Calculated properties

r2SCAN+rVV10 gives a shorted capacitor of wurtzite ZnO (0001) between Mo(110) electrodes (8 cation planes thick, bcc Mo strained to fit the film, single domain, at the interface that the polarization points away from) (remark: not checked against measurements; an interface reacted) a number of contacts per unit area between film O and electrode Mo atoms of 24.4 per nm², a minimum distance between O in the film and Mo in the electrode of 2.03 Å, an average O(film)–Mo(electrode) contact distance of 2.18 Å, a number of contacts per unit area between film Zn and electrode Mo atoms of 24.4 per nm², a minimum distance between Zn in the film and Mo in the electrode of 2.66 Å and an average Zn(film)–Mo(electrode) contact distance of 2.89 Å.

r2SCAN+rVV10 gives a short-circuited Mo(110)/ZrO2(001)/Mo(110) capacitor with a polar Pca2_1 film (8 cation planes thick, bcc Mo strained to fit the film, abrupt single-domain model, polarization counted from cubic fluorite, with 1/2 N added for each outermost cation at its top interface, polarized toward the top interface, at the interface that the polarization points away from) (remark: not checked against measurements) a number of contacts per unit area between film O and electrode Mo atoms of 18.8 per nm², a minimum distance between O in the film and Mo in the electrode of 2.07 Å, an average O(film)–Mo(electrode) contact distance of 2.18 Å, a number of contacts per unit area between film Zr and electrode Mo atoms of 27.5 per nm², a minimum distance between Zr in the film and Mo in the electrode of 2.92 Å and an average Zr(film)–Mo(electrode) contact distance of 3.43 Å.